{"formula": "monoclinic zirconia", "sg": "P21/c", "case": "Al_Zr-Ge_Zr associate, charge 0, spin 1/2, about C1 symmetry, nucleus: O with 1 Al at 1.93 Å and 1 Zr at 2.21 Å, with the most spin", "xc": "HSE", "remark": "a lower, rearranged state exists", "¹⁷O HFC principal value Aii (lowest in magnitude) [MHz]": 70.8, "¹⁷O A-tensor eigenvalue of intermediate magnitude [MHz]": 71.6, "¹⁷O principal hyperfine coupling constant (largest in magnitude) [MHz]": -300, "core-polarization contribution to the ¹⁷O isotropic hyperfine coupling constant [MHz]": 106}